DFT results

orthorhombic CoZrN₂Cl (space group #22) by DFT-PBEsol -> largest Co–ligand distance in the first coordination shell 1.779 Å
orthorhombic CoPbH₃ (space group #63), under 2 GPa pressure by rVV10 -> largest Co–ligand distance in the first coordination shell 1.644 Å, change in cell volume -4.901 %
orthorhombic CoPd (space group #65), uniaxial [001] strain of +2% by DFT-PBEsol -> largest Co–ligand distance in the first coordination shell 2.630 Å, ⟨ε⊥⟩ -0.749 %
Co2NiPt2CuAl6 (space group Pmm2) by DFT-PBEsol -> largest Co–ligand distance in the first coordination shell 2.556 Å
monoclinic CoPtNi₆Si₄ (space group #6), uniaxial [010] strain of +0.8% by DFT-PBE -> largest Co–ligand distance in the first coordination shell 2.836 Å, ⟨ε⊥⟩ -0.340 %
monoclinic CoPdNi₂ (space group #12), uniaxial [100] strain of +2% by DFT-PBE -> largest Co–ligand distance in the first coordination shell 2.624 Å, ⟨ε⊥⟩ -0.533 %
orthorhombic CoAg₃ (space group #25), uniaxial [100] strain of +3% by DFT-PBEsol -> largest Co–ligand distance in the first coordination shell 2.811 Å, ⟨ε⊥⟩ -1.012 %
FeCoNi2B2 (space group Fmm2) by DFT-PBEsol -> largest Co–ligand distance in the first coordination shell 2.662 Å
CoCuAl2 (space group Cmme), -1.5% biaxial strain in the (001) plane by DFT-PBE -> largest Co–ligand distance in the first coordination shell 3.056 Å
CoNi3Ge2Si2 (space group Pm), +3% biaxial strain in the (001) plane by DFT-PBEsol -> largest Co–ligand distance in the first coordination shell 2.950 Å, ε⊥ (normal to the (001) plane) -2.926 %
orthorhombic CoCuSi₂ (space group #26), +1.5% (001) biaxial strain by DFT-PBEsol -> largest Co–ligand distance in the first coordination shell 2.355 Å, ε⊥ (normal to the (001) plane) -1.399 %
Ru3Co5 (space group Pmm2), -3% biaxial strain in the (010) plane by DFT (LDA) -> largest Co–ligand distance in the first coordination shell 2.640 Å, ε⊥ (normal to the (010) plane) 2.164 %
MoCoCu2 (space group Amm2), +1% uniaxial strain along [100] by DFT-PBE -> largest Co–ligand distance in the first coordination shell 2.662 Å, ⟨ε⊥⟩ -0.253 %
Ir3Co (space group Cmmm) by DFT-PBEsol -> largest Co–ligand distance in the first coordination shell 2.677 Å
CoNiAu2Sn4 (space group C2/m), -1.5% biaxial strain in the (001) plane by DFT-r2SCAN -> largest Co–ligand distance in the first coordination shell 2.648 Å, ε⊥ (normal to the (001) plane) 1.819 %
Co2NiCu (space group Imm2) by DFT-PBEsol -> largest Co–ligand distance in the first coordination shell 2.509 Å